{"formula": "adsorbed Si3H8 + adsorbed F → adsorbed SiH3SiH2SiH2 + adsorbed HF on Si-terminated C54-TiSi2(111)", "xc": "r²SCAN+rVV10//rev-vdW-DF2", "remark": "not checked against measurements", "surface reaction energy ΔE, each adsorbate in its own cell [eV]": 0.79}
{"formula": "reaction AlH(N(CH3)2)2* → Al(N(CH3)2)2* + H* on Al-terminated θ-CuAl2(001)", "xc": "r²SCAN+rVV10//rev-vdW-DF2", "remark": "this method puts whole depositions too far uphill", "surface reaction energy ΔE, each adsorbate in its own cell [eV]": 0.63}
{"formula": "hydrogen-passivated silicon (001) 2×1 surface with one buried Sn atom just under the reaction site", "case": "reaction H* + H* → H2(g) (recombinative desorption) at the two atoms of one dimer (Si-H and Si-H), surface cell area 2.36 nm²", "xc": "rev-vdW-DF2//r²SCAN+rVV10", "remark": "not checked against measurements", "reaction energy ΔEr to the isolated products [eV]": 1.88, "reaction energy with products still adsorbed [eV]": 1.82, "energy required to desorb the gaseous product [eV]": 0.07}
{"formula": "the reaction cyclo[CH2CH2CH2CH2CH2]* → cyclo[CH2CH2CH2CH2CH]* + H* on Al-terminated RuAl(100)", "xc": "rev-vdW-DF2", "remark": "not checked against measurements", "surface reaction energy ΔE, each adsorbate in its own cell [eV]": 0.03}
{"formula": "conversion of adsorbed RhF6 and adsorbed AlI2 into adsorbed RhF5 and adsorbed AlFI2 on Al/Rh-terminated RhAl(110)", "xc": "rev-vdW-DF2", "remark": "this method puts whole depositions too far uphill; a pose with a barely broken bond is lower; a bond is so stretched that an adsorbate may be little more than its pieces", "surface reaction energy ΔE, each adsorbate in its own cell [eV]": -4.60}
{"formula": "cyclo[CH(SiI)CHCHCHCH]* → Cp(ads) + SiI* on the Si-terminated (111) surface of NiSi2", "xc": "optB88-vdW//rev-vdW-DF2", "remark": "not checked against measurements", "surface reaction energy ΔE, each adsorbate in its own cell [eV]": 0.18}
{"formula": "H/Si(001)-(2×1) with ε∥ = −1.5%", "case": "reaction H* + H* → H2(g) (recombinative desorption; both atoms leave one Si atom) with both atoms from the first of two neighbouring top atoms that aren't dimerised (SiH-H and SiH-H), surface cell area 2.29 nm²", "xc": "RPBE//r²SCAN+rVV10", "remark": "not checked against measurements", "reaction energy ΔEr to the isolated products [eV]": 1.28, "reaction energy with products still adsorbed [eV]": 1.31, "energy required to desorb the gaseous product [eV]": -0.03}
{"formula": "Ru(0001) (clean surface)", "case": "reaction Hf(NMe2)4 → Hf(NMe2)3* + NMe2* (Hf(NMe2)4 = tetrakis(dimethylamido)hafnium) at a full inhibitor layer of benzenethiol (bound by PhSH → C6H5* + S* + ½ H2; 1.9 per nm²), 1.57 nm² surface unit cell", "xc": "rev-vdW-DF2//r²SCAN+rVV10", "remark": "not checked against measurements; the inhibitors move aside, over an unknown barrier", "final-state energy with products adsorbed, relative to reactants at infinite separation [eV]": 0.38}
{"formula": "bare W(110)", "case": "reaction HfCp2Me2 → Hf(C5H5)2Me* + Me* (HfCp2Me2 = bis(cyclopentadienyl)dimethylhafnium), 1.13 nm² cell", "xc": "RPBE//r²SCAN+rVV10", "remark": "not checked against measurements", "final-state energy with products adsorbed, relative to reactants at infinite separation [eV]": -0.18}
{"formula": "hydroxylated alpha-Al2O3 (0001) surface with 15.3 bridging OH groups per square nanometre", "case": "reaction O-H* + HfI4 → O-HfI3* + HI (first ligand exchange), surface cell area 1.37 nm²", "xc": "RPBE//r²SCAN+rVV10", "remark": "not checked against measurements", "reaction energy from separated reactants to separated products [eV]": -0.18, "energy of the separated products relative to the separated reactants, at the best site found [eV]": -0.54, "reaction energy from separated reactants to adsorbed products, before desorption [eV]": -0.17, "energy required to desorb the gaseous product [eV]": -0.01}
{"formula": "CH3CO(ads) → CH3(ads) + CO(ads) on Ir(111)", "xc": "optB88-vdW//rev-vdW-DF2", "remark": "not checked against measurements", "surface reaction energy ΔE, each adsorbate in its own cell [eV]": -0.51}
{"formula": "reaction cyclo[CH2CHCHCHCHCH]* → C6H6* + H* on Si-terminated Mo5Si3(110)", "xc": "optB88-vdW//rev-vdW-DF2", "remark": "not checked against measurements", "surface reaction energy ΔE, each adsorbate in its own cell [eV]": -0.06}
{"formula": "amorphous SiO2 with 4.1 OH per 100 Å² of surface", "case": "reaction Hacac → acac* + H* (by O-H scission, opening one of the surface's Si-O bonds; Hacac = acetylacetone (enol)), 1.45 nm² surface unit cell", "xc": "r²SCAN+rVV10", "remark": "not checked against measurements; one patch of a glass that a learned potential made; the slab has a lower form", "final-state energy with products adsorbed, relative to reactants at infinite separation [eV]": -0.96}
{"formula": "Al(CH3)3Br(a) → Al(CH3)2Br(a) + CH3(a), Al3Sc(111), Al/Sc termination", "xc": "RPBE//rev-vdW-DF2", "remark": "this method puts whole depositions too far uphill; an adsorbate has partly split", "surface reaction energy ΔE, each adsorbate in its own cell [eV]": -0.36}
{"formula": "a-Si:H supercell of composition H12Si108 (hydrogen atomic fraction 10%)", "case": "reaction Si-Si + NH3 → Si-NH2 + H-Si of one molecule with one Si-Si bond, lowest identified by screening such bonds", "xc": "r²SCAN on r²SCAN+rVV10 geometries", "remark": "the same calculation in r2SCAN+rVV10 missed its lab check on reaction energies; a learned potential made the glass; some cells of the glass have a lower form; the energy may include a settling of the glass", "energy of reaction from the separated gas molecule and glass, negative when energetically favored [eV]": -1.45}
{"formula": "surface reaction PH2_ads → PH_ads + H_ads on NiAl(110), Al/Ni termination", "xc": "RPBE//rev-vdW-DF2", "remark": "not checked against measurements", "surface reaction energy ΔE, each adsorbate in its own cell [eV]": -0.42}